Calculated properties

r²SCAN run on RuPtCa2O6 (#12) finished: C44 = 71.1 GPa, C55 = 91.3 GPa, C66 = 36.1 GPa, C15 = 17.4 GPa, C25 = -35.5 GPa, C35 = -26.4 GPa
r²SCAN run on SrBa2 (#164) finished: C11 = 20.0 GPa, C12 = 5.1 GPa, C13 = 2.2 GPa, C33 = 24.0 GPa, C44 = 5.2 GPa, C14 = -2.8 GPa
r²SCAN run on GaPtRuSc (#216) finished: C11 = 295 GPa, C12 = 134 GPa, C44 = 96.7 GPa
r2SCAN+rVV10 run on SnZrSe4 (#44) finished: C11 = 97.9 GPa, C12 = 18.0 GPa, C13 = 13.4 GPa, C22 = 85.1 GPa, C23 = 11.1 GPa, C33 = 31.4 GPa